Simulation summary

When tetragonal ZrMgN2 (space group I4_1/amd, No. 141) is calculated with BEEF-vdW, the effective mass of electrons is 0.28 m_e.
When rhombohedral FeNaF6 (space group R-3, No. 148) is calculated with PBEsol (remark: doubtful), the direction-averaged hole mass mh (harmonic mean) is 4.421 m_e.